DFT results

HSE06 hybrid DFT predicts that the (110) surface of CrAl4 [I4/m, #87] (9.1 Å thick film) has a net magnetic moment of 0.68 μB/atom.
HSE06 hybrid DFT predicts that the (001) surface of Sc2MoO6 [P42/mnm] (9.3 Å film) has a computed smallest direct gap of 3.174 eV.
B3LYP gives sulfur on the oxygen site (site 1 of 7) in PbFe2P4O14 [P-1, #2] (1 in every 28 substituted) (remark: not the ground state) a computed widest gap near the Fermi level of 3.023 eV, a computed gap between filled and empty levels of 3.023 eV, a net spin moment of the cell of 20 μB and a largest spin moment on one atom of 4.181 μB.
PET-OMat-S (machine-learned potential) predicts that a neutral Sc vacancy in ScNi2Au [P4/mmm] (32-atom cell, from the pure elements) has a formation energy of 3.40 eV.
DFT-LDA predicts that antimony on the silicon site in HfFeNiSi2 [I-4m2, #119] (1 in every 10 substituted) has a density of states within about 0.4 eV of the Fermi level of 0.674 states/eV per atom.
mBEEF gives a neutral oxygen-site vacancy (site 4 of 5) in LiMnPO5 [P-1, #2] (periodic cell with 32 atoms) a net spin moment of the cell of 0.000 μB and a largest spin moment on one atom of 3.587 μB.
GGA-PBEsol gives a neutral cobalt antisite on the iridium site in Sc2IrCo [Fm-3m, #225] (periodic cell with 32 atoms) a density of states within about 0.4 eV of the Fermi level of 0.417 states/eV per atom, a spin polarisation near the Fermi level of 13.86 %, a net spin moment of the cell of 2.219 μB and a largest spin moment on one atom of 0.456 μB.
r2SCAN meta-GGA predicts that nickel on the aluminum site in TiCu2Al [Fm-3m, #225] (1 in every 8 substituted) has a density of states within about 0.4 eV of the Fermi level of 0.389 states/eV per atom.
r2SCAN meta-GGA gives HfVO4 [P2_1/c, #14] a largest spin moment on one atom of 0.850 μB.
HISS predicts that molybdenum on the zirconium site (14-fold site) in Zr3GeN [Cmcm, #63] (1 in every 18 substituted) has a density of states within about 0.4 eV of the Fermi level of 0.320 states/eV per atom.
r2SCAN+SOC gives Ga4BAs3Sb2 [R3m, #160] a computed band gap of 0.00 eV.
HSE06 hybrid DFT gives bismuth on the silicon site in Ba2CuSi2O7 [P-42_1m, #113] (1 in every 8 substituted) (remark: doubtful) a computed widest gap near the Fermi level of 2.026 eV.
GGA-PBEsol predicts that germanium on the gallium site in Ti4GaN2 [Cmcm, #63] (1 in every 6 substituted) has a substitution energy of -0.41 eV.
r2SCAN meta-GGA predicts that the (100) surface of PdPtGe [P4/nmm, #129] (9.6 Å thick film) has a surface energy of 1.35 J/m2.
HSE12 predicts that Sr7CaSb2As2 [Immm, #71] (closely spaced dopants) (remark: doubtful: it includes the strain energy of another functional's geometry) has an interaction energy of the pair (negative for attraction) of -0.020 eV.
r2SCAN meta-GGA predicts that hafnium on the tantalum site (site 2 of 3) in Ta2NbW3 [C2/m, #12] (1 in every 12 substituted) has a lattice constant a of 4.569 Å, a lattice constant b of 13.71 Å, a lattice constant c of 6.461 Å, a mean distance from the doped site to its 8 nearest neighbours of 2.831 Å and a change in volume per atom of 0.468 %.